Within DFT-PBEsol, YCuZnAl₂ in I4mm is found to have a lowest ω_opt(Γ) (< 0 if imaginary) of 119.5 cm-1, a phonon-induced electrical resistivity parallel to the basal plane at 300 K of 9.747 micro-ohm cm, a ρc (phonon-limited, 300 K) of 12.04 micro-ohm cm, an electron-phonon coupling constant λ of 0.280 and a 300 K electron mean free path of 12.02 nm. Au2B in Pnnm was studied in r2SCAN+SOC, where its heat of formation equals 0.50 eV/atom.